gas-phase dissociation 1-C6H12 → CH3CH2CHCH2CHCH2 + H, parent molecule: 1-hexene by B2GP-PLYP-D3(BJ)//ωB97X-D3(BJ) (remark: not checked against measurements) -> bond dissociation energy at 0 K 4.12 eV
corundum (aluminum(III) oxide), As-on-Al substitution, under the most favourable growth conditions for the dopant, Δμ_As = -0.95 eV and Δμ_Al = -5.99 eV relative to the elemental phases by r2SCAN with HSE06 band edges (remark: not checked against measurements) -> formation energy with Fermi level at valence band top (charge +2) -4.26 eV, formation energy with Fermi level at valence band top (charge +1) -0.43 eV, formation energy with Fermi level at valence band top (charge 0) 3.08 eV, formation energy with Fermi level at valence band top (charge -1) 9.24 eV, formation energy with Fermi level at valence band top (charge -2) 15.87 eV, formation energy with Fermi level in mid gap 3.08 eV
CH* on NiSi(010) (Ni/Si termination, cell with b < a < c) by rev-vdW-DF2 -> shortest bond from adsorbate C to surface Si 1.84 Å, shortest bond from adsorbate C to surface Ni 2.12 Å, C-H bond length within the adsorbate 1.10 Å
GaN (wurtzite), Zn content 4.17% and Sn content 4.17% of cation sites, unstressed single-domain crystal, disorder represented by a single Ga$_{44}$Zn$_{2}$Sn$_{2}$N$_{48}$ quasirandom cell by HSE06 (remark: the same calculation in r2SCAN+rVV10 missed its lab check) -> piezoelectric constant d33 2.8 pm/V, piezoelectric constant d31 -1.4 pm/V, piezoelectric constant d15 -3.2 pm/V, piezoelectric constant d33,f of a clamped film (along c) 2.09 pm/V
an interstitial O2 molecule in amorphous In-Ga-Zn oxide (In:Ga:Zn = 1:1:2), at a site beside a void where it rests at charge 0 as a triplet O2 molecule, with O bonded to no metal, and O bonded to Zn at 2.36 Å, Zn at 2.44 Å, Fermi level at the conduction band minimum, against O2 gas by HSE06 (relaxed in HSE06) (remark: a learned potential made the glass; not checked against measurements, and a related check on crystals missed; without dispersion; one site in one model) -> formation energy (charge 0) 1.80 eV, formation energy (charge -1) 1.12 eV, formation energy (charge -2) 0.35 eV
Si(110), with one H on each top Si atom, (dimethylamino)trimethylsilane adsorbed, 1.25 nm² cell, gas at 10 Pa by transition-state theory on HSE06-D3(BJ)//r2SCAN+rVV10 (remark: not checked against measurements) -> log10 of the equilibrium fractional coverage by the intact molecule, ignoring reactions (250 °C) -8.4
InMo$_{6}$S$_{8}$ Chevrel phase, r2SCAN-relaxed structure by LAK + Boltzmann transport with a constant relaxation time (remark: the same calculation in r2SCAN missed its lab check on Hall coefficients for a constant mean free path; the mean Hall coefficient's sign depends on the scattering that is assumed) -> ordinary weak-field Hall coefficient at 295 K (negative if electron-like) (field along a) 1.42 ×10⁻¹⁰ m³/C, ordinary weak-field Hall coefficient at 295 K (negative if electron-like) (field along c) 10.1 ×10⁻¹⁰ m³/C, ordinary weak-field Hall coefficient at 295 K (negative if electron-like) (averaged over directions) 4.31 ×10⁻¹⁰ m³/C
aqueous I⁻, singlet by ωB97M-V/SMD//B3LYP-D4 with no outer waters -> intrinsic atomic orbital charge on the most negative donor atom -1 e
decomposition of chemisorbed or physisorbed HCO to surface-bound CO and H on Co/Si-terminated CoSi$_{2}$(110) by harmonic transition-state theory on optB88-vdW//rev-vdW-DF2 (remark: the same calculation in rev-vdW-DF2 missed its lab check on barriers; the saddle is mainly another motion than the bond's breaking) -> log10 of the forward rate constant in s⁻¹ (200 °C) 5.7, log10 of the forward rate constant in s⁻¹ (300 °C) 7.2, log10 of the forward rate constant in s⁻¹ (400 °C) 8.2, log10 of the backward rate constant in s⁻¹ (300 °C, per site at unit coverages) 1.4
4H-SiC(1$\bar{1}$00)/SiO$_{2}$ interface structure, Si atom (bonded to 4 O at 1.60 to 1.64 Å; 4.0 Å into the amorphous SiO2 from the interface) in a stack by PBEsol ΔSCF on HSE06 geometries (remark: atoms' shifts narrowly missed their lab check; one small model of the interface; the frozen core made Si's shifts 12% too large in test molecules; includes this model's interface dipole) -> core-level Si 2p binding-energy shift (relative to the mean line inside the 4H-SiC) 2.52 eV, initial-state part of the Si 2p shift (relative to the mean line inside the 4H-SiC) 1.01 eV, final-state (screening) part of the Si 2p shift (relative to the mean line inside the 4H-SiC) 1.51 eV
gas-phase reaction Si2H6 + H2O → SiH2(SiH3)(OH) + H2 by CCSD(T)//PBE0-D3(BJ) (remark: not checked against measurements; the barrier from the reactants' complex may be much higher) -> activation enthalpy at 298 K (one step, from separated reactants) 160.6 kJ/mol
dissociation of an isolated TaO$_{2}$(OH) molecule into TaO(OH) and O⁻ upon capture of a free electron by PBE0-D3(BJ)//ωB97X-D3(BJ) (remark: not checked against measurements) -> thermochemical threshold energy at 0 K 5.19 eV
4H-carborundum, complex formed by a Ge-on-Si substitution and a H interstitial defect, 4H polytype, charge 0, spin 1/2, on the quasi-cubic site of Si, about Cs symmetry, nucleus: H with 3 Si at 1.93 to 1.95 Å and 3 C at 2.09 to 2.12 Å, part of the defect and with the most spin by PBEsol on HSE06 geometries (remark: this charge is never the stable one) -> isotropic ¹H hyperfine coupling a 889 MHz, axial ¹H hyperfine coupling b (A∥ = a + 2b) -0.44 MHz, net spin on the atom (in its Voronoi cell) 0.421 electrons
amorphous In-Ga-Zn oxide (In:Ga:Zn = 5:1:3), O atom (bonded to 2 Ga and 1 Zn; 2.53 Å from the defect) at interstitial H (charge -1; as a hydroxyl; nearest metals Ga at 2.4 Å, Ga at 2.5 Å, In at 2.6 Å, Zn at 3.0 Å and In at 3.1 Å) by r2SCAN (remark: not checked against measurements; a learned potential made the glass; it may ionize in a larger cell; metals trap two of the electrons, and in HSE06 such forms are almost never as stable as charge +1; includes a lasting rearrangement of the glass; without the cell's charged background, about 0.2 eV higher per unit of positive charge; with the core hole its sign may differ) -> initial-state O 1s binding-energy shift (relative to its element's mean in the defect-free film) 0.13 eV, initial-state O 1s binding-energy shift (relative to the same atom without the defect) 0.25 eV
aqueous oxidation of the Si-C bond of Si(OH)3-CH3 (a cluster model of a low-k organosilicate) by peracetic acid, microsolvated by 3 additional H2O, c(etchant) = 1 mol/L, oxidation in multiple steps by r2SCAN-D4/SMD//B3LYP-D4 (remark: this method missed its lab check) -> Gibbs energy of the reactant complex relative to the separated reactants (25 °C) 10.0 kJ/mol, Gibbs energy of the first transition state relative to the separated reactants (Si-O forms, 25 °C) 88.2 kJ/mol, Gibbs energy of the intermediate relative to the separated reactants (adduct, 25 °C) 76.3 kJ/mol, Gibbs energy of the second transition state relative to the separated reactants (C-O forms, Si-C breaks, O-O breaks and H transfer, 25 °C) 97.0 kJ/mol, Gibbs energy of the product complex relative to the separated reactants (25 °C) -318.2 kJ/mol
Mo(CO)6 adsorbed on bare Rh(111), coverage 1.01 per nm², intact by r2SCAN+rVV10 (remark: at best metastable, as a reacted form is lower in r2SCAN+rVV10) -> net Bader charge on the adsorbate -0.08 e, work function change on adsorption -0.49 eV
gas-phase reaction WCl3(NMe2)3 → WCl3(NMe2)2 + NMe2 by ωB97M-V//PBE0-D3(BJ) (remark: not checked against measurements; unsure, as CCSD(T) disagrees) -> bond dissociation enthalpy at 298 K 183.6 kJ/mol, Gibbs energy of reaction at 298 K and 1 bar 122 kJ/mol, Gibbs energy of reaction at 500 K and 1 bar 80 kJ/mol, Gibbs energy of reaction at 700 K and 1 bar 38 kJ/mol
rearranged form of fluorinated wurtzite ZnO(10-10), with F, after adsorbing 4.5 HF per nm², removal of one surface atom as H2O(g), 1.34 nm² cell by rev-vdW-DF2//r2SCAN+rVV10 (remark: not checked against measurements; a rebuilt layer, which a real surface needn't reach; an upper bound) -> removal energy (at the easiest site found, with any ligands taken from the surface) 1.26 eV
diffusion of the Sc self-interstitial along the coincidence interface of Al3Sc(111) with Ta-terminated WC-type TaN(0001), 1:4 lattice match, 0° rotation, strains of -1.6% and -1.6% in TaN by RPBE (remark: the same calculation in r2SCAN missed its lab check; an idealized interface; the defect's lowest form includes an antisite, and might come apart) -> segregation energy from the same defect in bulk Al3Sc (negative if bound) -0.52 eV
Cu2O(100) with 5.6 bridging OH per nm² (a model of copper's native oxide), reaction Ru(EtCp)2 → Ru(EtCp)* + EtCp* (Ru(EtCp)2 = bis(ethylcyclopentadienyl)ruthenium), 1.43 nm² cell, gas at 10 Pa by transition-state theory on HSE06-D3(BJ)//r2SCAN+rVV10 (remark: r2SCAN+rVV10 missed its lab check on sticking probabilities; the saddle may be that of another motion; with estimated vibrations) -> log10 of the rate constant of the reaction from the adsorbed state in s⁻¹ (250 °C) -20.8
amorphous In-Ga-Zn-O (In:Ga:Zn = 1:3:6), O atom (neighbours Ga at 1.86 Å (which has 3 O), Ga at 1.90 Å (4 O), Zn at 2.15 Å (5 O), Zn at 2.22 Å (4 O); 2.67 Å from the defect) at an O vacancy (charge +1; the missing O was bonded to 1 In, 1 Ga and 2 Zn; nearest metals Ga at 1.9 Å, Zn at 2.0 Å, Zn at 2.3 Å, In at 2.8 Å and Ga at 3.5 Å) by LAK on r2SCAN geometries (remark: a learned potential made the glass; this form is never the stable one in HSE06) -> net s spin on the atom (in its PAW sphere) 0.008 electrons, net p spin on the atom (in its PAW sphere) 0.076 electrons
amorphous In-Ga-Zn-O (In:Ga:Zn = 2:2:1), O atom (neighbours In at 2.09 Å (which has 6 O), In at 2.14 Å (6 O), In at 2.15 Å (5 O), Zn at 2.15 Å (5 O)), pristine structure from quench run 2, 1 eV line broadening, absolute energy scale set by the measured peak of ZnO by r2SCAN with half a core hole (remark: not checked against measurements; a learned potential made the glass) -> peak cross-section of the O K-edge absorption (1st of 2 peaks) 1.36 Mb, peak cross-section of the O K-edge absorption (2nd of 2 peaks) 1.05 Mb
the gas-phase reaction B(NH2)(NMe2)2 → B(NH2)(NMe2) + NMe2 by ωB97M(2)//PBE0-D3(BJ) (remark: not checked against measurements) -> bond dissociation enthalpy at 298 K 463.0 kJ/mol
clean RuAl(110) surface, surface Al atom (bonded to 6 Ru and 3 Al, and to Cl of the adsorbate; level with the adsorbate-free surface's top heavy atom; one of 2 alike) beside reacted GeCl4 (split into ClGe (on Ru) and 3 × Cl (on Al and Ru)), adsorption density 1.00 nm⁻² by PBEsol ΔSCF on r2SCAN+rVV10 geometries (remark: its lab check passed, but had no case like this; its calibration, in a metal, may not carry over; other products may be lower) -> core-level Al 2p3/2 binding energy (from the Fermi level, calibrated to one measured line) 72.36 eV